the reaction Ti(CH3)Cp2* → Ti(CH3)(Cp)* + (Cp)* on Si-terminated C49-TiSi2(021) (axes a < c < b) by rev-vdW-DF2 (remark: DFT didn't follow the whole path) => length of the breaking Ti-C bond in the transition state 2.44 angstrom, rigid-slab imaginary frequency at the first-order saddle point, given as a positive number 80 cm⁻¹, q$_{Bader}$(ads) at the TS -0.12 e, zero-point energy contribution to the forward activation barrier -0.08 eV